DFT results

According to HSE06, phosphorus-site fluorine in ordered In₀.₅Al₀.₅P [P4̄m2] (atoms exchanged with reservoirs of the pure elements) (remark: not checked against measurements) has a formation energy for EF in the middle of the band gap of -1.78 eV, an energetically most favorable charge state, Fermi level halfway between VBM and CBM of 0.00 e, a formation energy at the VBM for charge state +2 of -3.19 eV, a formation energy at the VBM for charge state 0 of -1.78 eV and a formation energy at the VBM for charge state -2 of 2.53 eV.
According to dielectric-dependent r2SCAN hybrid on r2SCAN geometries, Na_i at the Si core of the Lomer edge dislocation in SiC [F4̄3m] (Burgers vector 1/2⟨110⟩, line along ⟨110⟩, glide plane (001), core structure: 5/7 ring, one defect per 12.3 Å of line) (remark: the same calculation in r2SCAN missed its lab check in Si; the crystal between the cell's cores is strongly sheared) has a binding energy to the dislocation in charge state +1 (positive = attractive) of 5.09 eV.
At the RPBE//rev-vdW-DF2 level, CoCl₂(ads) on (Co,Si)-terminated CoSi(100) with H preadsorbed at 15.4 nm⁻² (1.17 nm² surface supercell) (remark: the same calculation in rev-vdW-DF2 missed its lab check on clean surfaces) shows a binding energy to the surface (negative if bound) of -1.50 eV and a ΔΔE_ads vs. clean surface (positive = weaker binding) of 1.11 eV.
According to RPBE//rev-vdW-DF2, Ru(cyclo[CH₂CHCHCHCHCH]) adsorbate on the Al/Ru-terminated RuAl(110) slab (remark: the same calculation in rev-vdW-DF2 missed its lab check; an adsorbate's ring lies on the surface, and has nearly left its metal) has a formation energy E_f with respect to solid ruthenium and gaseous CH₄ and H₂ of 7.81 eV.
According to harmonic transition-state theory on optB88-vdW//rev-vdW-DF2, the reaction CF2O* → CF2* + O* on Ir(100) (remark: the same calculation in rev-vdW-DF2 missed its lab check on barriers) has a lg(k_fwd/s⁻¹) at 200 °C of 7.2, a lg(k_fwd/s⁻¹) at 300 °C of 8.2, a lg(k_fwd/s⁻¹) at 400 °C of 8.8, a log10 of the reverse rate constant in s⁻¹ at 300 °C, per site at unit coverages of 5.8 and a log10 of the reactive sticking probability at 300 °C of -3.0.
According to RPBE//r2SCAN+rVV10, the removal of one surface atom as SiCl(g) on initially bare Si(111), with adatoms and rest atoms (2×2), after adsorbing 2.0 HCl per nm² (1.53 nm² cell) (remark: not checked against measurements; a rebuilt layer, which a real surface needn't reach; an upper bound) has a removal energy at the easiest site found, with any ligands taken from the surface of 4.24 eV.
At the r2SCAN+rVV10 level, a Cl atom (in Cl5Si2; bonded to Si; Cl-Si 2.07 Å; one of 4 alike) of reacted Si2Cl6 (split into Cl5Si2 (on Ge) and Cl (on Ge)) on bare Ge(100), with buckled dimers (p(2×2)) (coverage 0.78 per nm²) (remark: other products may be lower) shows a height above the topmost non-hydrogen atom of the adsorbate-free surface of 1.4 angstrom.
At the rev-vdW-DF2 level, the band of the O-H stretch of weakly hydrogen-bonded OH bonded to Si (the higher in wavenumber of 2 such; 2 modes per cell) at the reacting site before the step O-H* + Ru(EtCp)(dmpd) → O-Ru(dmpd)* + EtCpH (dmpd = 2,4-dimethylpentadienyl) on (101) surface of α-cristobalite SiO₂ with 4.9 Q³ silanols/nm² (1.6 nm² supercell) shows an average interatomic distance in the bonds that stretch of 0.976 angstrom.